DFT results

When monoclinic Ni5 Pt4 in C2/m, #12 is calculated with PBEsol, the wavenumber of the lowest-lying optical phonon at the Brillouin zone centre (negative if imaginary) is 76.19 cm-1.